Hydrogen on the carbon site (HC) in zinc-blende silicon carbide (relaxed off-site H, interstitial–vacancy-like configuration, defect charge +1) was studied in PBEsol (partly with r2SCAN force constants) + T-matrix (remark: not checked against measurements; the defect's scattering is probably a little low; a weak resonance can come from the cell's size; from a small supercell, whose images affect the defect strongly), where its frequency of resonant phonon scattering equals 4.3 THz.
the product complex of the gas-phase reaction Ru(EtCp)2 + SiH(NH2)3 → RuH(EtCp) + Si(NH2)3(cyclo[C(CH2CH3)CHCHCHCH]) (singlet; second reactant: a molecular model of a hydride on nitride; surface modeled: silicon nitride) was studied in PBE0-D3(BJ)//ωB97X-D3(BJ) (remark: not checked against measurements), where its enthalpy relative to the separated reactants at 298 K equals 84.9 kJ/mol.